| formula | symmetry | system | method | remark | result |
|---|---|---|---|---|---|
| beta-Ga2O3 | C2/m | complex formed by a vacancy on the gallium sublattice and hydrogen in an interstitial position, 4-fold O-coordinated Ga site, mean distance 1.84 Å, total magnetic moment 1 μB for q = -1 and 0 μB for q = -2, metastable configuration for q = -1 | HISS + one-dimensional multiphonon theory with HSE06 coupling | the host also self-traps holes; from an extrapolated curve; near or past the s-wave limit, so it only shows fast capture; such values missed their lab check badly, and real capture can be far faster | direct non-radiative multiphonon capture cross-section for holes at 300 K, defect initially in charge state -2 8.4e-15 cm² |
| monoclinic HfO2 | P21/c | complex formed by a niobium dopant on a hafnium site and an oxygen self-interstitial, charge 0, spin 1/2, about C1 symmetry, nucleus: O with 1 O at 2.03 Å and 3 Hf at 2.08 to 2.20 Å, 2.03 Å from the atom with the most spin | HSE06 | this charge is never the stable one | l = 1 component of the spin population in the atom's PAW sphere 0.339 electrons |
| the reaction HI* → H* + I* on Ir(111) precovered with 13.6 F per nm² | - | 1.03 nm² cell | optB88-vdW//rev-vdW-DF2 | the same calculation in rev-vdW-DF2 missed its lab check on clean surfaces' barriers | reverse barrier height, Eb,rev, from products at infinite separation on the surface 0.75 eV |
| single interstitial Si atom in a-Zr41Si11N48 | - | geometry-optimized from the largest cavities, site average | r2SCAN | not checked against measurements; a learned potential made the glass; the glass settled further at some sites | solution energy relative to bulk Si 0.47 eV |
| α-cristobalite SiO2(101) slab with 4.9 single Si–OH groups per square nanometer of surface | - | reaction O-InEt2* + NH3 → O-InEt(NH2)* + C2H6 (co-reactant's ligand exchange; following O-H* + InEt3 → O-InEt2* + C2H6; the grafted In is bonded to one O and one OH of the surface), 1.63 nm² supercell | r2SCAN+rVV10 | - | zero-point vibrational energy (ZPVE) correction to the barrier from the adsorbed state -0.14 eV; change in zero-point energy from the separated reactants to the transition state -0.03 eV; ZPE(separated products) − ZPE(separated reactants) 0.06 eV |
| amorphous InZnO_x (In/Zn = 2/1) | - | O atom (bonded to 1 In and 2 Zn at 1.91 to 2.30 Å), defect-free quenched configuration #5 | r2SCAN | such values missed their lab check; a learned potential made the glass | ¹⁷O C_Q 4.50 MHz; EFG asymmetry parameter η 0.33 |
| hydrogen-terminated (100) surface of Si0.5Ge0.5 (2×1 reconstruction, one H per dimer atom) | - | reaction Si-H* + InMe3 → Si-InMe2* + CH4 (ligand exchange on a hydrogen-ended surface), 1.22 nm² surface cell | transition-state theory on rev-vdW-DF2//r2SCAN+rVV10 | not checked against measurements; one random arrangement of the alloy | lg(k/s⁻¹), adsorbed state → TS, at 300 °C 3.8; lg(k/s⁻¹), adsorbed state → TS, at 400 °C 5.1 |
| C | Fd-3m | complex formed by a substitutional germanium dopant and a substitutional oxygen dopant, charge -1, spin 1/2, about C1 symmetry, nucleus: C with 4 C at 1.52 to 1.55 Å, 2.29 Å from the atom with the most spin | PBEsol on HSE06 geometries | - | carbon-13 contact hyperfine coupling 51.7 MHz; b(¹³C) (where A∥ = a + 2b) 4.47 MHz; site spin magnetisation (Voronoi-cell integration) 0.044 electrons |
| Ge(001)-(2×1) with all other surface sites capped by Cl | - | reaction CH3* + H* → CH4(g) (recombinative desorption) at the two atoms of one dimer (Ge-CH3 and Sn-H), 2.56 nm² surface cell | transition-state theory on HSE06-D3(BJ)//r2SCAN+rVV10 | r2SCAN+rVV10 missed its lab check on barriers; the surface rearranged as it relaxed | log10 k (k in s⁻¹) at 300 °C -3.5; log10 k (k in s⁻¹) at 400 °C -1.0; log10 k (k in s⁻¹) at 500 °C 0.9 |
| bare monoclinic-phase ZrO2 (-111) substrate | - | Cl atom (bonded to B) of intact adsorbed BCl3, 0.75 nm⁻² coverage | PBEsol ΔSCF on r2SCAN+rVV10 geometries | not checked against measurements | Cl 2p3/2 binding energy shift relative to Cl bonded to B in gas-phase BCl3 -2.78 eV |
| bare Mo(110) | - | one impact of a neutral 25 eV Ne atom, incident along the normal, aimed at a point 0.1 Å from the highest Mo atom, on a line that passes 0.10 Å from Mo at the top and 1.47 Å from Mo 2.1 Å below the top, slab at 0 K, depths below the host's highest atom, negative above it | r2SCAN molecular dynamics | one trajectory, not a mean | E_kin of the slab at 28.7 fs 11.40 eV; E_kin of the slab at 34.7 fs 8.98 eV; E_kin of the slab at 40.8 fs 6.61 eV; E_kin of the slab at 81.3 fs 3.83 eV; E_kin of the slab at 290.6 fs 4.36 eV |
| wurtzite AlN | P63mc | Tc on Al's site, charge +1, spin 1/2, about Cs symmetry, nucleus: Al with 4 N at 1.87 to 1.92 Å, 2.97 Å from the atom with the most spin, mean of 2 alike | r2SCAN on HSE06 geometries | the isotropic part lacks core polarization | ²⁷Al Fermi contact coupling A_iso 7.22 MHz; ²⁷Al dipolar hyperfine coupling b (A∥ = a_iso + 2b) 0.86 MHz |
| surface reaction CH3CH2I_ads → CH3CHI_ads + H_ads on Ru(0001) with 5.9 × 10¹⁴ cm⁻² of preadsorbed CH3 | - | surface cell area 1.02 nm² | harmonic transition-state theory on optB88-vdW//rev-vdW-DF2 | the same calculation in rev-vdW-DF2 missed its lab check on clean surfaces' barriers; the barrier may be too high, as the path starts above the reactants' lowest state | log10(k1/s⁻¹), forward step, T = 200 °C 2.5; log10(k1/s⁻¹), forward step, T = 300 °C 4.2; log10(k1/s⁻¹), forward step, T = 400 °C 5.4 |
| Rh(100) with adsorbed CH3C(O)2CHC(O)O | - | - | r2SCAN+rVV10//rev-vdW-DF2 | the same calculation in rev-vdW-DF2 missed its lab check | energy of formation from CH4(g), H2O(g) and H2(g) 4.69 eV |
| 4H-SiC | P63mc | complex formed by a carbon antisite on the silicon site and a chlorine dopant on a carbon site, on the hexagonal site of C and the quasi-cubic site of Si, magnetic moment 1 μB at charge +2 and 0 μB at charge +1, metastable configuration at charge +2 | r2SCAN | - | ΔQ (+2/+1) 1.10 amu^½ Å; largest atomic displacement between the +2 and +1 charge states 0.21 Å |
| OsSi | Pm-3m | substrate-free layer, 1.87 nm thick, parallel to the (110) plane, number of atomic layers: 9, T: 300 K, transport axis: [1-10] | r2SCAN | not checked against measurements | ballistic conductance per unit width G/W 10.9 G₀/nm; Sharvin conductance per unit area 0.449 ×10¹⁵ S/m²; conductance per unit cross section relative to bulk in the ballistic limit 0.983; σ/σ_bulk in the constant relaxation time approximation with τ = τ_bulk 0.618 |